Simulation summary

ReTl₂Cl₆ [Fm-3m, cubic]
functional: r2SCAN+rVV10
electron density of states mass: 1.7 m_e
effective density of conduction states at 300 K: 5.5e+19 per cm³
distance to the next conduction band of its spin: 0.14 eV
hole mass: 2.6 m_e
hole density of states mass: 3.9 m_e
effective density of valence states at 300 K: 2e+20 per cm³

Bi₂(SO₄)₃ (dibismuth trisulfate) [C2/c, monoclinic]
functional: r2SCAN meta-GGA
electron density of states mass: 3.7 m_e
effective density of conduction states at 300 K: 1.8e+20 per cm³
distance to the next conduction band: 0.03 eV
hole mass: 4.7 m_e
hole density of states mass: 8.7 m_e
effective density of valence states at 300 K: 6.5e+20 per cm³

C13H11Br2NO [P-1]
functional: r2SCAN+rVV10
electron density of states mass: 6.0 m_e
effective density of conduction states at 300 K: 3.7e+20 per cm³
distance to the next conduction band: 0.37 eV
hole mass: 5.7 m_e
hole density of states mass: 5.3 m_e
effective density of valence states at 300 K: 3.1e+20 per cm³

AcHS [P6₃/mmc, hexagonal]
functional: r2SCAN meta-GGA
electron density of states mass: 0.42 m_e
effective density of conduction states at 300 K: 6.8e+18 per cm³
distance to the next conduction band: 0.79 eV
hole mass: 1.6 m_e
hole density of states mass: 4.1 m_e
effective density of valence states at 300 K: 2.1e+20 per cm³

ThSrN₂ [R-3m, rhombohedral]
functional: r2SCAN meta-GGA
electron density of states mass: 1.1 m_e
effective density of conduction states at 300 K: 3e+19 per cm³
distance to the next conduction band: 2.73 eV
hole mass: 0.92 m_e
hole density of states mass: 2.7 m_e
effective density of valence states at 300 K: 1.1e+20 per cm³

C₁₆H₁₈ [P2₁/c, monoclinic]
functional: r2SCAN+rVV10
electron density of states mass: 1.6 m_e
effective density of conduction states at 300 K: 5e+19 per cm³
distance to the next conduction band: 0.07 eV
hole mass: 5.5 m_e
hole density of states mass: 5.4 m_e
effective density of valence states at 300 K: 3.2e+20 per cm³

Ni₂(SO₄)₃ (nickelic sulfate) [R-3, rhombohedral]
functional: r2SCAN+U
electron density of states mass: 13 m_e
effective density of conduction states at 300 K: 1.1e+21 per cm³
distance to the next conduction band of its spin: 0.00 eV
hole mass: 7.7 m_e
hole density of states mass: 13 m_e
effective density of valence states at 300 K: 1.2e+21 per cm³

SnLiCsCl₆ [P312, trigonal]
functional: r2SCAN+rVV10
electron density of states mass: 1.4 m_e
effective density of conduction states at 300 K: 4e+19 per cm³
distance to the next conduction band: 2.98 eV
hole mass: 9.2 m_e
hole density of states mass: 15 m_e
effective density of valence states at 300 K: 1.5e+21 per cm³

Sm4GaSbS9 [Aea2]
functional: r2SCAN meta-GGA
electron density of states mass: 2.9 m_e
effective density of conduction states at 300 K: 1.3e+20 per cm³
distance to the next conduction band: 0.00 eV
hole mass: 3.8 m_e
hole density of states mass: 5.6 m_e
effective density of valence states at 300 K: 3.4e+20 per cm³

C₃H₁₀N₁₀O [P-1, triclinic]
functional: r2SCAN+rVV10
electron density of states mass: 4.3 m_e
effective density of conduction states at 300 K: 2.2e+20 per cm³
distance to the next conduction band: 0.00 eV
hole mass: 15 m_e
hole density of states mass: 7.9 m_e
effective density of valence states at 300 K: 5.5e+20 per cm³

Li3CuAt4 [I-42m]
functional: r2SCAN+rVV10
electron density of states mass: 0.22 m_e
effective density of conduction states at 300 K: 2.7e+18 per cm³
distance to the next conduction band: 0.95 eV
hole mass: 2.3 m_e
hole density of states mass: 5.9 m_e
effective density of valence states at 300 K: 3.6e+20 per cm³

PbTl₂RbBr₅ [Immm, orthorhombic]
functional: r2SCAN+rVV10
electron density of states mass: 0.81 m_e
effective density of conduction states at 300 K: 1.8e+19 per cm³
distance to the next conduction band: 0.42 eV
hole mass: 0.48 m_e
hole density of states mass: 1.0 m_e
effective density of valence states at 300 K: 2.6e+19 per cm³